{"formula": "Ni5PdFe2", "sg": "I4/mmm, no. 139", "xc": "HSE06", "remark": "doubtful: it includes the strain energy of another functional's geometry", "mixing energy relative to Ni3Fe and Pd3Fe in the Pm-3m structure [meV atom⁻¹]": 25.41}
{"formula": "NiPd2Fe", "sg": "P4/mmm, no. 123", "xc": "r2SCAN", "remark": "doubtful: it includes the strain energy of another functional's geometry", "mixing energy relative to Ni3Fe and Pd3Fe in the Pm-3m structure [meV atom⁻¹]": 30.38}
{"formula": "NiPd5Fe2", "sg": "I4/mmm", "xc": "HSE06", "remark": "doubtful: it includes the strain energy of another functional's geometry", "mixing energy relative to Ni3Fe and Pd3Fe in the Pm-3m structure [meV atom⁻¹]": 13.30}